Computed values

Compound & Case & Functional & Remark & Result \\
\hline
gaseous Fe(CO)4(PH3) & name: tetracarbonyl(phosphine)iron & ωB97M-V without VV10//ωB97X-D3(BJ) & - & permanent dipole moment 3.19 D \\
polar orthorhombic (Pca21) ZrO2 with Gd on 3.12% of the cation sites, Sc on 3.12% of the cation sites and compensating vacancies on 1.56% of the O sites & stress-free, one quasi-random Zr30GdScO63 cell, uniform polarization reversal with oxygen crossing the cation planes, through Pbcm & HSE06 on r2SCAN+rVV10 geometries & 4f levels left out & calculated bandgap energy (at the transition state) 4.8 eV \\